Within HSE06+D3, a 2D sheet of Sb2STe2 (No. 6) (2 layers) is found to have a mean nearest-neighbour (NN) spacing of 2.731 Å, an out-of-plane distance between the outermost atoms of 17.69 Å and an average spacing between adjacent layers of 10.22 Å. Within GGA-PBEsol, the Co5GaAl4 (110) surface (No. 123) (8.0 Å film) is found to have a mean nearest-neighbour (NN) spacing of 2.409 Å, a slab thickness d between the centres of the outermost atoms of 6.459 Å and a shortest interatomic contact of 2.363 Å. The (110) surface of MgCe (Pm-3m) (16.0 Å film) was studied in GGA-PBEsol, where its mean nearest-neighbour (NN) spacing equals 3.200 Å, its slab thickness d between the centres of the outermost atoms equals 14.31 Å and its shortest interatomic contact equals 3.149 Å. Within r²SCAN, the TiMoCu (100) surface (No. 129) (4.7 Å film) is found to have a mean nearest-neighbour (NN) spacing of 2.480 Å, a slab thickness d between the centres of the outermost atoms of 3.118 Å and a shortest interatomic contact of 2.300 Å. Within GGA-PBEsol, the (100) surface of CoNi3Cu2 (Pmn21) (6.2 Å film) is found to have a mean nearest-neighbour (NN) spacing of 2.374 Å, a slab thickness d between the centres of the outermost atoms of 4.917 Å and a shortest interatomic contact of 2.299 Å. the SrMgAg (100) surface (No. 129) (4.5 Å film) was studied in r²SCAN, where its mean nearest-neighbour (NN) spacing equals 2.904 Å, its slab thickness d between the centres of the outermost atoms equals 2.860 Å and its shortest interatomic contact equals 2.767 Å. the Au4Cu (001) surface (No. 139) (9.7 Å film) was studied in r²SCAN, where its mean nearest-neighbour (NN) spacing equals 2.760 Å, its slab thickness d between the centres of the outermost atoms equals 7.667 Å and its shortest interatomic contact equals 2.678 Å. the YNb2O6 (010) surface (No. 12) (7.6 Å film) was studied in r²SCAN, where its mean nearest-neighbour (NN) spacing equals 1.944 Å, its slab thickness d between the centres of the outermost atoms equals 6.132 Å and its shortest interatomic contact equals 1.801 Å.